{"compound": "AgZnGa", "space_group": "I4mm", "system": "(110) surface, 12.2 Å film", "method": "optB86b-vdW", "remark": "doubtful: it includes the strain energy of another functional's geometry", "specific surface energy [J/m²]": 0.67}
{"compound": "ScBiS2(010) slab", "space_group": "C2/c", "system": "t_film = 5.5 Å", "method": "DFT-PBEsol", "specific surface energy [J/m²]": 0.64}
{"compound": "Mg2Sc2Ir4B(101) slab", "space_group": "I4/mmm", "system": "t_film = 18.7 Å", "method": "r2SCAN+SOC", "remark": "doubtful: it includes the strain energy of another functional's geometry", "specific surface energy [J/m²]": 1.63}
{"compound": "BaSc2S3(11-20) slab", "space_group": "P-3m1", "system": "t_film = 3.8 Å", "method": "DFT-r2SCAN", "specific surface energy [J/m²]": 0.69}
{"compound": "Rb4IrO4", "space_group": "I4/m", "system": "(100) surface, 12.2 Å film", "method": "DFT-r2SCAN", "remark": "not the ground state", "specific surface energy [J/m²]": 0.51}
{"compound": "Sc2Pt2Ga(100) slab", "space_group": "Immm", "system": "t_film = 8.5 Å", "method": "DFT-PBEsol", "specific surface energy [J/m²]": 1.66}
{"compound": "BeCdZnTe3", "space_group": "P3m1", "system": "(11-20) surface, 6.4 Å film", "method": "DFT-PBEsol", "specific surface energy [J/m²]": 0.30}
{"compound": "Hf2NbVN4(010) slab", "space_group": "Cm", "system": "t_film = 4.7 Å", "method": "DFT-PBEsol", "specific surface energy [J/m²]": 2.82}
{"compound": "YScN2", "space_group": "R-3m", "system": "(10-10) surface, 5.7 Å film", "method": "DFT-r2SCAN", "specific surface energy [J/m²]": 2.84}
{"compound": "LaIr4Ge6", "space_group": "I-42m", "system": "(001) surface, 4.5 Å film", "method": "DFT-HSE06", "remark": "doubtful: it includes the strain energy of another functional's geometry", "specific surface energy [J/m²]": 1.38}
{"compound": "RhNi2Al3", "space_group": "P4/mmm", "system": "(101) surface, 13.8 Å film", "method": "DFT-HSE06", "remark": "doubtful: it includes the strain energy of another functional's geometry", "specific surface energy [J/m²]": 2.35}
{"compound": "Zr2PtGe(010) slab", "space_group": "P2_1/m", "system": "t_film = 5.9 Å", "method": "HISS+SOC", "remark": "doubtful: it includes the strain energy of another functional's geometry", "specific surface energy [J/m²]": 2.04}
{"compound": "Pd5Ni(10-10) slab", "space_group": "R32", "system": "t_film = 8.1 Å", "method": "MACE-MPA-0 (machine-learned potential)", "specific surface energy [J/m²]": 1.59}
{"compound": "ZrAgAl(11-20) slab", "space_group": "P6_3/mmc", "system": "t_film = 9.1 Å", "method": "DFT-HSE06", "remark": "doubtful: it includes the strain energy of another functional's geometry", "specific surface energy [J/m²]": 1.60}
{"compound": "Y2CoAg(110) slab", "space_group": "P4/mmm", "system": "t_film = 7.1 Å", "method": "MACE-MPA-0 (machine-learned potential)", "specific surface energy [J/m²]": 0.96}
{"compound": "HfZrTa2Si2", "space_group": "I4mm", "system": "(100) surface, 3.8 Å film", "method": "BEEF-vdW", "specific surface energy [J/m²]": 2.47}
{"compound": "Heusler TiCu2Al(110) slab", "system": "t_film = 4.2 Å", "method": "SevenNet-l3i5 (machine-learned potential)", "specific surface energy [J/m²]": 1.46}
{"compound": "K2MnHgCl6(110) slab", "space_group": "P-1", "system": "t_film = 7.2 Å", "method": "DFT-PBEsol", "remark": "not the ground state", "specific surface energy [J/m²]": 0.09}
{"compound": "α-zirconium monosilicide(110) slab", "system": "t_film = 6.6 Å", "method": "HSE03", "remark": "doubtful: it includes the strain energy of another functional's geometry", "specific surface energy [J/m²]": 1.92}
{"compound": "RaWF6(11-20) slab", "space_group": "R-3m", "system": "t_film = 7.6 Å", "method": "DFT-r2SCAN", "specific surface energy [J/m²]": 0.30}
{"compound": "Y2Pd2In(100) slab", "space_group": "P4/mbm", "system": "t_film = 15.3 Å", "method": "PET-OMat-S (machine-learned potential)", "specific surface energy [J/m²]": 1.16}
{"compound": "HfCu4Zn4(100) slab", "space_group": "I4/mmm", "system": "t_film = 8.4 Å", "method": "vdW-DF2", "remark": "doubtful: it includes the strain energy of another functional's geometry", "specific surface energy [J/m²]": 0.83}
{"compound": "Ti2Cu3Al(10-10) slab", "space_group": "P6_3/mmc", "system": "t_film = 8.5 Å", "method": "DFT-PBEsol", "specific surface energy [J/m²]": 2.02}
{"compound": "Ti4InC2P(11-20) slab", "space_group": "P-6m2", "system": "t_film = 7.8 Å", "method": "r2SCAN+SOC", "remark": "doubtful: it includes the strain energy of another functional's geometry", "specific surface energy [J/m²]": 2.27}
{"compound": "RhSb", "space_group": "Pnma", "system": "(001) surface, 6.3 Å film", "method": "vdW-DF3-opt1", "remark": "doubtful: it includes the strain energy of another functional's geometry", "specific surface energy [J/m²]": 1.16}
{"compound": "MoNiP(001) slab", "space_group": "Pnma", "system": "t_film = 10.4 Å", "method": "DFT-r2SCAN", "specific surface energy [J/m²]": 2.02}
{"compound": "Y3Fe4Ga4", "space_group": "I-43m", "system": "(001) surface, 10.9 Å film", "method": "HSE12", "remark": "doubtful: it includes the strain energy of another functional's geometry", "specific surface energy [J/m²]": 1.37}
{"compound": "CaTl3(111) slab", "space_group": "Pm-3m", "system": "t_film = 5.5 Å", "method": "DFT-HSE06", "remark": "doubtful: it includes the strain energy of another functional's geometry", "specific surface energy [J/m²]": 0.40}
{"compound": "RuRh2NiAl4", "space_group": "P4mm", "system": "(110) surface, 8.4 Å film", "method": "SevenNet-0 (machine-learned potential)", "specific surface energy [J/m²]": 1.74}
{"compound": "TiRh6Al5(010) slab", "space_group": "Cmmm", "system": "t_film = 12.6 Å", "method": "DFT-HSE06", "remark": "doubtful: it includes the strain energy of another functional's geometry", "specific surface energy [J/m²]": 1.83}
{"compound": "Fe2Co2PtNi(11-20) slab", "space_group": "P-3m1", "system": "t_film = 8.1 Å", "method": "DFT-HSE06", "remark": "doubtful: it includes the strain energy of another functional's geometry", "specific surface energy [J/m²]": 2.07}
{"compound": "PdPtGe(100) slab", "space_group": "P4/nmm", "system": "t_film = 3.8 Å", "method": "PET-OMAD-S (machine-learned potential)", "specific surface energy [J/m²]": 1.37}